Relaxed structures from a DFT study of P substituting for Mo at the coincidence interface of tetragonal MoSi2(110) with two sheets of graphene

They can include metastable forms and reference structures, such as a clean host or a free molecule. Learned potentials proposed many of the starting structures, and made any amorphous part.

A periodic cell (Mo26PSi54), relaxed in r2SCAN+rVV10:
81
Lattice="9.5909 0 0 0 9.5909 0 4.7955 4.7955 11.7096" pbc="T T T"
P 9.589 0.506 0.478
Si 1.633 7.921 1.221
Si 7.955 7.921 1.22
Si 1.747 1.638 1.349
Si 4.793 1.583 1.275
Si 7.839 1.638 1.349
Si 1.613 4.778 1.275
Si 4.793 4.792 1.262
Si 7.973 4.779 1.275
Si 4.794 7.946 1.274
Si 3.223 3.213 2.628
Si 6.364 3.214 2.628
Si 9.589 3.206 2.622
Si 3.192 6.379 2.596
Si 6.396 6.379 2.597
Si 9.589 6.382 2.581
Si 3.207 9.569 2.594
Si 6.38 9.569 2.594
Si 9.59 9.646 2.727
Mo 1.622 1.608 3.912
Mo 7.965 1.608 3.912
Mo 1.599 4.787 3.889
Mo 4.794 4.791 3.899
Mo 7.988 4.787 3.89
Mo 1.586 7.991 3.855
Mo 4.794 7.975 3.887
Mo 8.002 7.991 3.855
Mo 4.794 11.179 3.892
Si 3.201 3.189 5.192
Si 6.386 3.189 5.192
Si 9.589 3.187 5.184
Si 3.193 6.387 5.174
Si 6.394 6.387 5.174
Si 9.589 6.386 5.162
Si 3.199 9.577 5.174
Si 6.388 9.577 5.174
Si 9.589 9.596 5.205
Si 4.794 4.781 6.52
Si 7.995 4.781 6.499
Si 11.183 4.781 6.499
Si 4.794 7.973 6.503
Si 7.99 7.974 6.492
Si 11.189 7.974 6.492
Si 4.794 11.166 6.504
Si 7.982 11.176 6.508
Si 11.196 11.176 6.508
Mo 6.398 6.372 7.794
Mo 9.589 6.383 7.771
Mo 12.781 6.372 7.794
Mo 3.194 9.565 7.783
Mo 6.393 9.565 7.783
Mo 9.589 9.57 7.787
Mo 3.193 12.766 7.785
Mo 6.394 12.766 7.785
Mo 9.589 12.767 7.78
Si 4.793 4.748 9.088
Si 8.005 4.755 9.066
Si 11.174 4.756 9.066
Si 4.794 7.959 9.079
Si 7.994 7.976 9.065
Si 11.184 7.977 9.065
Si 4.794 11.159 9.073
Si 7.972 11.183 9.08
Si 11.207 11.183 9.08
Si 6.463 6.374 10.376
Si 9.589 6.383 10.382
Si 12.715 6.374 10.376
Si 6.399 9.553 10.397
Si 9.589 9.573 10.392
Si 12.779 9.553 10.397
Si 9.589 12.747 10.391
Si 6.35 12.804 10.427
Si 12.828 12.804 10.427
Mo 4.793 7.945 11.701
Mo 7.998 7.972 11.694
Mo 11.179 7.972 11.693
Mo 4.794 11.131 11.684
Mo 8.001 11.148 11.686
Mo 11.177 11.148 11.686
Mo 8.035 14.351 11.682
Mo 11.143 14.352 11.681

A periodic cell (Mo26PSi54), relaxed in r2SCAN+rVV10:
81
Lattice="9.5909 0 0 0 9.5909 0 4.7955 4.7955 11.7096" pbc="T T T"
P 0.52 9.582 0.469
Si 7.935 1.624 1.212
Si 7.936 7.946 1.211
Si 4.793 1.605 1.265
Si 1.654 1.738 1.34
Si 1.598 4.785 1.265
Si 4.806 4.785 1.252
Si 7.961 4.785 1.264
Si 1.653 7.831 1.338
Si 4.794 7.965 1.265
Si 3.229 3.214 2.619
Si 6.394 3.182 2.587
Si 9.584 3.198 2.584
Si 3.229 6.355 2.618
Si 6.394 6.388 2.587
Si 9.585 6.371 2.584
Si 3.222 9.58 2.613
Si 6.398 9.58 2.572
Si 9.662 9.58 2.718
Mo 8.006 1.577 3.846
Mo 8.006 7.992 3.846
Mo 1.624 1.613 3.903
Mo 4.802 1.59 3.88
Mo 1.604 4.785 3.882
Mo 4.806 4.785 3.889
Mo 7.99 4.785 3.877
Mo 1.624 7.956 3.903
Mo 4.802 7.979 3.88
Si 3.204 3.193 5.183
Si 6.402 3.184 5.165
Si 9.593 3.191 5.165
Si 3.204 6.377 5.182
Si 6.402 6.386 5.165
Si 9.593 6.379 5.165
Si 3.202 9.58 5.174
Si 6.401 9.58 5.153
Si 9.611 9.58 5.196
Si 4.796 4.785 6.51
Si 7.988 4.785 6.494
Si 11.181 4.785 6.495
Si 4.796 7.986 6.49
Si 7.99 7.98 6.483
Si 11.192 7.973 6.499
Si 4.796 11.174 6.49
Si 7.99 11.18 6.483
Si 11.192 11.187 6.499
Mo 3.191 3.184 7.776
Mo 9.581 3.185 7.773
Mo 3.19 6.385 7.775
Mo 6.387 6.389 7.785
Mo 9.58 6.385 7.773
Mo 3.191 9.58 7.771
Mo 6.397 9.58 7.761
Mo 9.585 9.58 7.778
Mo 6.387 12.772 7.784
Si 4.763 4.785 9.079
Si 7.974 4.785 9.069
Si 11.174 4.785 9.064
Si 4.77 7.996 9.056
Si 7.991 7.985 9.055
Si 11.198 7.963 9.07
Si 4.771 11.165 9.056
Si 7.991 11.176 9.056
Si 11.198 11.198 9.07
Si 12.819 6.341 10.417
Si 9.568 6.39 10.387
Si 6.388 6.453 10.366
Si 6.398 9.58 10.372
Si 9.588 9.58 10.383
Si 12.762 9.58 10.381
Si 6.389 12.708 10.366
Si 9.569 12.77 10.387
Si 12.82 12.819 10.417
Mo 11.146 4.785 11.675
Mo 7.987 7.99 11.684
Mo 11.163 7.992 11.676
Mo 14.366 8.026 11.672
Mo 14.367 11.135 11.672
Mo 7.988 11.17 11.684
Mo 11.164 11.169 11.676
Mo 7.96 14.375 11.691

A periodic cell (C52Mo23PSi48), relaxed in r2SCAN+rVV10 with the first 38 atoms held:
124
Lattice="9.0194 0 0 4.4882 7.8234 0 0.1431 -0.2157 21.3268" pbc="T T T"
C 0.229 -0.022 15.705
C 7.858 0.377 15.692
C 2.656 0.578 15.69
C 1.267 0.98 15.689
C 5.082 1.182 15.696
C 3.694 1.58 15.695
C 7.508 1.781 15.691
C 6.119 2.185 15.692
C 9.935 2.381 15.688
C 8.547 2.784 15.687
C 3.344 2.985 15.715
C 10.973 3.387 15.701
C 5.771 3.59 15.687
C 4.384 3.991 15.701
C 8.198 4.189 15.678
C 6.811 4.592 15.677
C 10.623 4.79 15.678
C 9.237 5.19 15.684
C 4.03 5.392 15.701
C 11.661 5.792 15.689
C 6.461 5.994 15.694
C 5.07 6.396 15.718
C 8.884 6.595 15.711
C 7.495 6.999 15.694
C 11.312 7.197 15.695
C 9.923 7.601 15.713
Si 2.821 0.325 19.046
Si 11.767 5.507 19.044
Si 7.336 0.313 19.058
Si 5.017 1.593 19.059
Si 9.534 1.587 19.059
Mo 2.789 2.919 19.106
Mo 7.305 2.905 19.115
Si 5.071 4.234 19.056
Si 9.578 4.234 19.067
Si 7.263 5.503 19.064
Mo 5.035 6.819 19.105
Mo 9.533 6.828 19.109
Si 2.661 0.519 2.22
Si 7.175 0.519 2.22
Si 4.899 1.814 2.216
Si 9.411 1.815 2.22
Mo 2.652 3.124 2.226
Mo 7.161 3.122 2.224
Si 4.91 4.434 2.218
Si 9.422 4.433 2.217
Si 7.143 5.727 2.218
Si 11.658 5.729 2.22
Mo 4.892 7.039 2.226
Mo 9.403 7.035 2.225
Mo 3.779 1.158 4.478
Mo 8.295 1.165 4.492
Si 1.537 2.471 4.471
Si 6.036 2.473 4.46
Si 3.771 3.77 4.469
Si 8.285 3.776 4.461
Mo 6.026 5.083 4.478
Mo 10.549 5.079 4.479
Si 3.784 6.389 4.49
Si 8.288 6.386 4.47
Si 6.008 7.677 4.489
Si 10.525 7.676 4.471
Si 7.173 0.526 6.739
Si 4.893 1.788 6.72
Si 9.41 1.823 6.739
Mo 2.677 3.126 6.716
Mo 7.16 3.128 6.685
Si 4.933 4.402 6.718
Si 9.449 4.428 6.726
Si 7.162 5.691 6.722
Mo 9.393 7.012 6.717
Si 2.662 0.52 6.767
Si 11.66 5.732 6.774
Mo 4.911 7.01 6.796
Mo 3.773 1.145 8.888
Mo 8.245 1.261 8.863
Si 6.045 2.464 8.891
Si 8.29 3.763 8.899
Mo 10.566 5.081 8.902
Si 5.99 -0.078 8.995
Si 10.529 2.547 8.997
Si 3.661 3.685 9.017
P 5.672 5.699 8.998
Si 8.42 6.444 9.026
Si 1.44 0.125 9.117
Si 12.612 6.6 9.141
C 9.137 -0.028 12.441
C 3.932 0.173 12.432
C 2.543 0.575 12.437
C 6.359 0.774 12.429
C 4.97 1.177 12.433
C 8.786 1.376 12.424
C 7.396 1.778 12.429
C 2.194 1.979 12.434
C 9.824 2.38 12.423
C 4.62 2.58 12.441
C 3.232 2.981 12.442
C 7.046 3.181 12.432
C 5.659 3.583 12.435
C 9.472 3.783 12.414
C 8.084 4.183 12.42
C 2.883 4.385 12.427
C 10.511 4.786 12.405
C 5.308 4.986 12.434
C 3.92 5.388 12.438
C 7.733 5.589 12.421
C 6.345 5.99 12.432
C 10.159 6.192 12.417
C 8.771 6.592 12.428
C 12.587 6.792 12.435
C 11.198 7.195 12.429
C 5.994 7.394 12.438
Mo 3.922 0.955 21.312
Mo 8.434 0.953 21.312
Si 1.682 2.268 21.268
Si 6.191 2.266 21.27
Si 3.901 3.554 21.267
Si 8.412 3.552 21.272
Mo 6.168 4.866 21.314
Mo 10.679 4.867 21.313
Si 3.925 6.179 21.268
Si 8.434 6.181 21.269
Si 6.144 7.465 21.268
Si 10.654 7.464 21.268

A periodic cell (C52Mo23PSi48), relaxed in r2SCAN+rVV10 with the first 38 atoms held:
124
Lattice="9.0194 0 0 4.4882 7.8234 0 0.1431 -0.2157 21.3268" pbc="T T T"
C 0.229 -0.022 15.705
C 7.858 0.377 15.692
C 2.656 0.578 15.69
C 1.267 0.98 15.689
C 5.082 1.182 15.696
C 3.694 1.58 15.695
C 7.508 1.781 15.691
C 6.119 2.185 15.692
C 9.935 2.381 15.688
C 8.547 2.784 15.687
C 3.344 2.985 15.715
C 10.973 3.387 15.701
C 5.771 3.59 15.687
C 4.384 3.991 15.701
C 8.198 4.189 15.678
C 6.811 4.592 15.677
C 10.623 4.79 15.678
C 9.237 5.19 15.684
C 4.03 5.392 15.701
C 11.661 5.792 15.689
C 6.461 5.994 15.694
C 5.07 6.396 15.718
C 8.884 6.595 15.711
C 7.495 6.999 15.694
C 11.312 7.197 15.695
C 9.923 7.601 15.713
Si 2.821 0.325 19.046
Si 11.767 5.507 19.044
Si 7.336 0.313 19.058
Si 5.017 1.593 19.059
Si 9.534 1.587 19.059
Mo 2.789 2.919 19.106
Mo 7.305 2.905 19.115
Si 5.071 4.234 19.056
Si 9.578 4.234 19.067
Si 7.263 5.503 19.064
Mo 5.035 6.819 19.105
Mo 9.533 6.828 19.109
Si 2.659 0.529 2.218
Si 7.164 0.526 2.222
Si 4.892 1.822 2.218
Si 9.401 1.823 2.219
Mo 2.642 3.134 2.226
Mo 7.151 3.131 2.228
Si 4.903 4.442 2.219
Si 9.411 4.441 2.222
Si 7.141 5.737 2.223
Si 11.648 5.736 2.221
Mo 4.888 7.044 2.228
Mo 9.398 7.04 2.227
Mo 3.776 1.173 4.479
Mo 8.274 1.176 4.481
Si 1.518 2.481 4.463
Si 6.033 2.486 4.471
Si 3.766 3.783 4.463
Si 8.266 3.784 4.474
Mo 6.024 5.097 4.481
Mo 10.527 5.091 4.495
Si 3.766 6.403 4.474
Si 8.283 6.402 4.492
Si 6.003 7.693 4.472
Si 10.507 7.69 4.492
Si 2.642 0.564 6.722
Si 9.376 1.829 6.729
Si 4.87 1.855 6.72
Mo 2.643 3.129 6.688
Mo 7.127 3.131 6.72
Si 9.412 4.435 6.742
Si 4.909 4.466 6.726
Si 11.651 5.731 6.743
Mo 4.9 7.066 6.72
Si 7.164 0.525 6.776
Si 7.142 5.735 6.774
Mo 9.381 7.07 6.796
Mo 8.265 1.176 8.904
Si 10.538 2.5 8.905
Si 3.751 3.794 8.899
Mo 10.577 5.002 8.868
Mo 6.028 5.105 8.9
P 4.128 0.567 8.989
Si 6.148 2.566 9.022
Si 8.298 3.71 9.004
Si 3.814 6.335 9.006
Si 5.875 7.631 9.025
Si 8.36 6.135 9.129
Si 10.697 7.486 9.13
C 4.094 0.062 12.419
C 2.706 0.464 12.404
C 6.52 0.662 12.423
C 5.131 1.064 12.418
C 8.948 1.265 12.398
C 7.557 1.666 12.412
C 2.356 1.868 12.399
C 9.987 2.269 12.4
C 4.782 2.467 12.408
C 3.395 2.871 12.405
C 7.208 3.07 12.42
C 5.822 3.47 12.413
C 9.635 3.672 12.405
C 8.246 4.072 12.412
C 3.043 4.274 12.41
C 10.674 4.676 12.408
C 5.469 4.875 12.397
C 4.08 5.277 12.409
C 7.896 5.478 12.416
C 6.508 5.88 12.402
C 10.321 6.08 12.425
C 8.933 6.481 12.427
C 12.748 6.681 12.416
C 11.359 7.082 12.429
C 6.155 7.284 12.406
C 4.767 7.684 12.411
Mo 3.919 0.96 21.312
Mo 8.43 0.956 21.314
Si 1.677 2.272 21.269
Si 6.188 2.27 21.27
Si 3.898 3.558 21.269
Si 8.407 3.556 21.272
Mo 6.165 4.87 21.315
Mo 10.675 4.87 21.312
Si 3.921 6.182 21.267
Si 8.431 6.184 21.273
Si 6.141 7.468 21.266
Si 10.65 7.467 21.271

A periodic cell (C52Mo23PSi48), relaxed in r2SCAN+rVV10 with the first 38 atoms held:
124
Lattice="9.0194 0 0 4.4882 7.8234 0 0.1431 -0.2157 21.3268" pbc="T T T"
C 0.229 -0.022 15.705
C 7.858 0.377 15.692
C 2.656 0.578 15.69
C 1.267 0.98 15.689
C 5.082 1.182 15.696
C 3.694 1.58 15.695
C 7.508 1.781 15.691
C 6.119 2.185 15.692
C 9.935 2.381 15.688
C 8.547 2.784 15.687
C 3.344 2.985 15.715
C 10.973 3.387 15.701
C 5.771 3.59 15.687
C 4.384 3.991 15.701
C 8.198 4.189 15.678
C 6.811 4.592 15.677
C 10.623 4.79 15.678
C 9.237 5.19 15.684
C 4.03 5.392 15.701
C 11.661 5.792 15.689
C 6.461 5.994 15.694
C 5.07 6.396 15.718
C 8.884 6.595 15.711
C 7.495 6.999 15.694
C 11.312 7.197 15.695
C 9.923 7.601 15.713
Si 2.821 0.325 19.046
Si 11.767 5.507 19.044
Si 7.336 0.313 19.058
Si 5.017 1.593 19.059
Si 9.534 1.587 19.059
Mo 2.789 2.919 19.106
Mo 7.305 2.905 19.115
Si 5.071 4.234 19.056
Si 9.578 4.234 19.067
Si 7.263 5.503 19.064
Mo 5.035 6.819 19.105
Mo 9.533 6.828 19.109
Si 2.664 0.523 2.219
Si 7.176 0.524 2.216
Si 4.9 1.819 2.219
Si 9.414 1.819 2.22
Mo 2.652 3.123 2.225
Mo 7.161 3.127 2.225
Si 4.905 4.432 2.22
Si 9.421 4.434 2.218
Si 7.142 5.729 2.217
Si 11.654 5.727 2.217
Mo 4.893 7.037 2.225
Mo 9.403 7.04 2.223
Mo 3.784 1.17 4.491
Mo 8.301 1.178 4.477
Si 1.54 2.481 4.489
Si 6.043 2.482 4.471
Si 3.764 3.769 4.489
Si 8.281 3.773 4.47
Mo 6.019 5.079 4.477
Mo 10.542 5.075 4.476
Si 3.777 6.389 4.47
Si 8.283 6.383 4.46
Si 6.011 7.688 4.47
Si 10.532 7.685 4.46
Si 2.674 0.508 6.737
Si 7.191 0.543 6.724
Si 4.912 1.804 6.735
Mo 7.18 3.142 6.716
Si 9.411 4.463 6.724
Si 7.123 5.727 6.721
Si 11.639 5.754 6.72
Mo 4.876 7.033 6.714
Mo 9.414 7.025 6.683
Si 9.422 1.814 6.77
Mo 2.642 3.147 6.795
Si 4.91 4.424 6.77
Mo 3.849 1.064 8.855
Mo 8.321 1.186 8.896
Mo 6.001 5.072 8.892
Si 8.283 6.382 8.892
Si 10.535 7.68 8.9
Si 6.098 2.403 8.982
Si 8.148 3.712 9.034
P 10.902 4.439 9.011
Si 3.891 6.471 9.019
Si 6.052 7.601 8.994
Si 1.633 2.196 9.123
Si 3.965 3.553 9.122
C 9.108 -0.101 12.42
C 3.903 0.1 12.427
C 2.515 0.503 12.428
C 6.329 0.7 12.428
C 4.942 1.103 12.432
C 8.757 1.304 12.413
C 7.367 1.705 12.423
C 2.165 1.907 12.438
C 9.797 2.308 12.428
C 4.591 2.507 12.44
C 3.204 2.91 12.445
C 7.017 3.108 12.436
C 5.63 3.509 12.434
C 9.445 3.712 12.428
C 8.056 4.111 12.428
C 2.852 4.313 12.436
C 10.483 4.715 12.431
C 5.279 4.913 12.414
C 3.889 5.316 12.425
C 7.706 5.516 12.425
C 6.318 5.918 12.414
C 10.131 6.117 12.426
C 8.743 6.519 12.427
C 12.558 6.719 12.422
C 11.168 7.121 12.425
C 5.965 7.323 12.42
Mo 3.923 0.956 21.31
Mo 8.435 0.953 21.313
Si 1.683 2.268 21.27
Si 6.191 2.267 21.27
Si 3.901 3.554 21.27
Si 8.411 3.553 21.271
Mo 6.167 4.866 21.314
Mo 10.679 4.867 21.312
Si 3.925 6.179 21.265
Si 8.433 6.181 21.27
Si 6.145 7.465 21.266
Si 10.654 7.466 21.268

A periodic cell (C52Mo23PSi48), relaxed in r2SCAN+rVV10 with the first 38 atoms held:
124
Lattice="9.0194 0 0 4.4882 7.8234 0 0.1431 -0.2157 21.3268" pbc="T T T"
C 0.229 -0.022 15.705
C 7.858 0.377 15.692
C 2.656 0.578 15.69
C 1.267 0.98 15.689
C 5.082 1.182 15.696
C 3.694 1.58 15.695
C 7.508 1.781 15.691
C 6.119 2.185 15.692
C 9.935 2.381 15.688
C 8.547 2.784 15.687
C 3.344 2.985 15.715
C 10.973 3.387 15.701
C 5.771 3.59 15.687
C 4.384 3.991 15.701
C 8.198 4.189 15.678
C 6.811 4.592 15.677
C 10.623 4.79 15.678
C 9.237 5.19 15.684
C 4.03 5.392 15.701
C 11.661 5.792 15.689
C 6.461 5.994 15.694
C 5.07 6.396 15.718
C 8.884 6.595 15.711
C 7.495 6.999 15.694
C 11.312 7.197 15.695
C 9.923 7.601 15.713
Si 2.821 0.325 19.046
Si 11.767 5.507 19.044
Si 7.336 0.313 19.058
Si 5.017 1.593 19.059
Si 9.534 1.587 19.059
Mo 2.789 2.919 19.106
Mo 7.305 2.905 19.115
Si 5.071 4.234 19.056
Si 9.578 4.234 19.067
Si 7.263 5.503 19.064
Mo 5.035 6.819 19.105
Mo 9.533 6.828 19.109
Si 2.661 0.53 2.218
Si 7.173 0.527 2.218
Si 4.894 1.823 2.218
Si 9.409 1.824 2.222
Mo 2.643 3.135 2.228
Mo 7.154 3.129 2.228
Si 4.901 4.437 2.222
Si 9.415 4.439 2.222
Si 7.139 5.732 2.219
Si 11.651 5.734 2.221
Mo 4.892 7.042 2.228
Mo 9.4 7.041 2.225
Mo 3.776 1.181 4.479
Mo 8.297 1.178 4.481
Si 1.533 2.489 4.491
Si 6.037 2.485 4.471
Si 3.757 3.776 4.491
Si 8.274 3.776 4.474
Mo 6.016 5.081 4.482
Mo 10.533 5.088 4.494
Si 3.775 6.394 4.474
Si 8.274 6.395 4.463
Si 6.007 7.692 4.471
Si 10.523 7.697 4.463
Si 2.682 0.503 6.721
Si 7.194 0.529 6.73
Si 4.91 1.794 6.72
Mo 7.139 3.117 6.72
Si 9.407 4.451 6.742
Si 7.129 5.716 6.73
Si 11.646 5.748 6.742
Mo 4.914 7.052 6.722
Mo 9.396 7.051 6.688
Si 9.405 1.834 6.774
Mo 2.657 3.114 6.791
Si 4.896 4.447 6.772
Mo 8.305 1.192 8.902
Mo 6 5.079 8.901
Mo 10.481 5.18 8.867
Si 8.287 6.393 8.906
Si 10.518 7.687 8.907
P 3.427 1.79 8.974
Si 6.16 2.55 9.02
Si 8.22 3.851 9.007
Si 12.753 6.477 9.007
Si 5.883 7.617 9.032
Si 10.363 2.7 9.123
Si 3.675 4.047 9.121
C 3.998 -0.02 12.401
C 2.61 0.384 12.401
C 6.425 0.58 12.408
C 5.036 0.982 12.402
C 8.853 1.184 12.404
C 7.463 1.585 12.407
C 2.261 1.788 12.408
C 9.891 2.189 12.412
C 4.687 2.386 12.407
C 3.3 2.789 12.414
C 7.113 2.989 12.419
C 5.727 3.389 12.411
C 9.539 3.592 12.419
C 8.151 3.992 12.416
C 2.948 4.194 12.42
C 10.578 4.595 12.418
C 5.374 4.793 12.398
C 3.985 5.196 12.415
C 7.801 5.397 12.41
C 6.413 5.799 12.398
C 10.226 5.999 12.417
C 8.837 6.399 12.413
C 12.653 6.6 12.413
C 11.264 7.001 12.415
C 6.06 7.203 12.407
C 4.672 7.603 12.414
Mo 3.92 0.96 21.312
Mo 8.433 0.956 21.314
Si 1.679 2.272 21.271
Si 6.189 2.27 21.269
Si 3.898 3.558 21.27
Si 8.409 3.556 21.272
Mo 6.165 4.869 21.315
Mo 10.675 4.871 21.312
Si 3.923 6.182 21.267
Si 8.431 6.183 21.271
Si 6.143 7.468 21.266
Si 10.652 7.468 21.269

A periodic cell (C52Mo23PSi48), relaxed in r2SCAN+rVV10 with the first 38 atoms held:
124
Lattice="9.0194 0 0 4.4882 7.8234 0 0.1431 -0.2157 21.3268" pbc="T T T"
C 0.229 -0.022 15.705
C 7.858 0.377 15.692
C 2.656 0.578 15.69
C 1.267 0.98 15.689
C 5.082 1.182 15.696
C 3.694 1.58 15.695
C 7.508 1.781 15.691
C 6.119 2.185 15.692
C 9.935 2.381 15.688
C 8.547 2.784 15.687
C 3.344 2.985 15.715
C 10.973 3.387 15.701
C 5.771 3.59 15.687
C 4.384 3.991 15.701
C 8.198 4.189 15.678
C 6.811 4.592 15.677
C 10.623 4.79 15.678
C 9.237 5.19 15.684
C 4.03 5.392 15.701
C 11.661 5.792 15.689
C 6.461 5.994 15.694
C 5.07 6.396 15.718
C 8.884 6.595 15.711
C 7.495 6.999 15.694
C 11.312 7.197 15.695
C 9.923 7.601 15.713
Si 2.821 0.325 19.046
Si 11.767 5.507 19.044
Si 7.336 0.313 19.058
Si 5.017 1.593 19.059
Si 9.534 1.587 19.059
Mo 2.789 2.919 19.106
Mo 7.305 2.905 19.115
Si 5.071 4.234 19.056
Si 9.578 4.234 19.067
Si 7.263 5.503 19.064
Mo 5.035 6.819 19.105
Mo 9.533 6.828 19.109
Si 2.668 0.523 2.216
Si 7.176 0.52 2.219
Si 4.906 1.818 2.219
Si 9.413 1.816 2.219
Mo 2.653 3.126 2.226
Mo 7.164 3.12 2.225
Si 4.913 4.432 2.217
Si 9.418 4.43 2.221
Si 7.146 5.725 2.217
Si 11.655 5.728 2.216
Mo 4.896 7.037 2.223
Mo 9.404 7.036 2.225
Mo 3.795 1.173 4.478
Mo 8.297 1.167 4.491
Si 1.537 2.479 4.471
Si 6.053 2.478 4.489
Si 3.774 3.77 4.468
Si 8.277 3.767 4.489
Mo 6.035 5.074 4.476
Mo 10.533 5.076 4.478
Si 3.776 6.381 4.46
Si 8.291 6.386 4.469
Si 6.025 7.683 4.46
Si 10.524 7.684 4.471
Si 2.684 0.538 6.724
Si 7.188 0.508 6.737
Si 9.426 1.805 6.737
Mo 2.675 3.139 6.715
Si 4.904 4.461 6.716
Si 7.131 5.75 6.721
Si 11.641 5.726 6.727
Mo 4.905 7.027 6.684
Mo 9.388 7.024 6.717
Si 4.917 1.808 6.768
Mo 7.157 3.142 6.789
Si 9.428 4.421 6.771
Mo 8.356 1.081 8.859
Mo 3.815 1.17 8.891
Mo 10.532 5.065 8.899
Si 3.787 6.398 8.909
Si 6.014 7.683 8.902
Si 1.595 2.404 8.995
Si 3.652 3.699 9.02
P 6.391 4.466 8.975
Si 8.42 6.459 9.027
Si 10.569 7.602 8.991
Si 6.143 2.209 9.117
Si 8.474 3.559 9.128
C 9.036 -0.043 12.422
C 3.831 0.158 12.41
C 2.443 0.56 12.415
C 6.259 0.759 12.42
C 4.87 1.162 12.416
C 8.685 1.36 12.411
C 7.296 1.762 12.417
C 2.094 1.965 12.421
C 9.725 2.364 12.412
C 4.519 2.566 12.429
C 3.132 2.967 12.432
C 6.945 3.166 12.418
C 5.558 3.569 12.42
C 9.373 3.767 12.404
C 7.984 4.168 12.403
C 2.782 4.37 12.418
C 10.412 4.771 12.399
C 5.207 4.972 12.41
C 3.819 5.375 12.416
C 7.633 5.573 12.4
C 6.245 5.976 12.403
C 10.06 6.176 12.405
C 8.671 6.577 12.407
C 12.487 6.777 12.419
C 11.098 7.179 12.416
C 5.894 7.38 12.412
Mo 3.924 0.956 21.311
Mo 8.436 0.951 21.311
Si 1.683 2.268 21.268
Si 6.193 2.265 21.271
Si 3.902 3.554 21.267
Si 8.412 3.551 21.273
Mo 6.169 4.865 21.313
Mo 10.679 4.866 21.313
Si 3.925 6.178 21.266
Si 8.435 6.18 21.269
Si 6.147 7.465 21.267
Si 10.655 7.464 21.268

A periodic cell (C52Mo23PSi48), relaxed in r2SCAN+rVV10 with the first 38 atoms held:
124
Lattice="9.0194 0 0 4.4882 7.8234 0 0.1431 -0.2157 21.3268" pbc="T T T"
C 0.229 -0.022 15.705
C 7.858 0.377 15.692
C 2.656 0.578 15.69
C 1.267 0.98 15.689
C 5.082 1.182 15.696
C 3.694 1.58 15.695
C 7.508 1.781 15.691
C 6.119 2.185 15.692
C 9.935 2.381 15.688
C 8.547 2.784 15.687
C 3.344 2.985 15.715
C 10.973 3.387 15.701
C 5.771 3.59 15.687
C 4.384 3.991 15.701
C 8.198 4.189 15.678
C 6.811 4.592 15.677
C 10.623 4.79 15.678
C 9.237 5.19 15.684
C 4.03 5.392 15.701
C 11.661 5.792 15.689
C 6.461 5.994 15.694
C 5.07 6.396 15.718
C 8.884 6.595 15.711
C 7.495 6.999 15.694
C 11.312 7.197 15.695
C 9.923 7.601 15.713
Si 2.821 0.325 19.046
Si 11.767 5.507 19.044
Si 7.336 0.313 19.058
Si 5.017 1.593 19.059
Si 9.534 1.587 19.059
Mo 2.789 2.919 19.106
Mo 7.305 2.905 19.115
Si 5.071 4.234 19.056
Si 9.578 4.234 19.067
Si 7.263 5.503 19.064
Mo 5.035 6.819 19.105
Mo 9.533 6.828 19.109
Si 2.652 0.521 2.219
Si 7.168 0.523 2.215
Si 4.888 1.819 2.215
Si 9.4 1.816 2.216
Mo 2.639 3.127 2.225
Mo 7.15 3.128 2.223
Si 4.899 4.435 2.219
Si 9.411 4.437 2.216
Si 7.136 5.73 2.22
Si 11.649 5.732 2.22
Mo 4.887 7.034 2.225
Mo 9.395 7.04 2.225
Mo 3.761 1.168 4.477
Mo 8.283 1.167 4.475
Si 1.52 2.478 4.467
Si 6.025 2.473 4.459
Si 3.753 3.776 4.471
Si 8.274 3.776 4.46
Mo 6.015 5.082 4.49
Mo 10.531 5.089 4.479
Si 3.77 6.394 4.488
Si 8.273 6.394 4.47
Si 5.994 7.682 4.488
Si 10.511 7.685 4.468
Si 7.148 0.555 6.715
Si 4.864 1.819 6.722
Si 9.374 1.845 6.714
Mo 2.61 3.12 6.716
Mo 7.149 3.121 6.684
Si 4.898 4.426 6.735
Si 9.414 4.455 6.727
Si 7.136 5.722 6.736
Mo 9.408 7.053 6.715
Si 2.651 0.513 6.768
Si 11.648 5.724 6.772
Mo 4.867 7.059 6.788
Mo 3.752 1.157 8.889
Si 6.022 2.494 8.897
Si 8.246 3.785 8.906
Mo 6.055 4.999 8.857
Mo 10.539 5.09 8.902
P 8.628 0.572 8.964
Si 1.643 2.553 9.026
Si 3.787 3.697 8.992
Si 8.32 6.324 8.994
Si 10.386 7.62 9.016
Si 3.849 6.131 9.134
Si 6.177 7.477 9.124
C 0.415 -0.031 12.426
C 4.231 0.17 12.433
C 2.842 0.572 12.434
C 6.658 0.771 12.421
C 5.269 1.173 12.434
C 9.084 1.373 12.421
C 7.696 1.775 12.424
C 2.492 1.976 12.431
C 10.122 2.376 12.421
C 4.919 2.577 12.44
C 3.531 2.978 12.435
C 7.346 3.178 12.437
C 5.958 3.579 12.441
C 9.77 3.78 12.416
C 8.382 4.181 12.43
C 3.18 4.381 12.42
C 10.809 4.784 12.403
C 5.606 4.982 12.428
C 4.217 5.384 12.425
C 8.032 5.586 12.431
C 6.644 5.986 12.429
C 10.457 6.189 12.416
C 9.069 6.589 12.432
C 12.885 6.789 12.419
C 11.496 7.192 12.419
C 6.292 7.391 12.43
Mo 3.917 0.957 21.311
Mo 8.43 0.953 21.312
Si 1.677 2.269 21.267
Si 6.186 2.267 21.269
Si 3.896 3.555 21.268
Si 8.407 3.554 21.272
Mo 6.163 4.866 21.313
Mo 10.674 4.868 21.313
Si 3.921 6.179 21.267
Si 8.429 6.182 21.27
Si 6.141 7.464 21.268
Si 10.649 7.465 21.267
